the reactant complex of the gas-phase ligand exchange RhCl3 + GeH4 → RhHCl2 + GeH3Cl, singlet / ωB97X-D3(BJ) / length of the extra rhodium-germanium bond connecting the two reaction partners: 2.40 Å / Rh-Ge Mayer bond order (extra bond between the reactants): 0.58 / length of the extra rhodium-hydrogen bond connecting the two reaction partners: 1.86 Å / Rh-H Mayer bond order (extra bond between the reactants): 0.31 / sum of Hirshfeld atomic charges Σq over the fragment from reactant 1: -0.27 e